First-principles data

formula; space group; case; theory; theoretical largest Eg near the Fermi energy [eV]; theoretical energy of the lowest unoccupied state relative to the highest occupied state [eV]; lab value
Cu2O; P42/nnm; F substituting for O, under +1.2% of biaxial strain in the (001) plane, 25% F; DFT (PBEsol); 0.572; 0.000; undoped Cu2O (Pn-3m): band gap 2.17 eV (0 K, direct)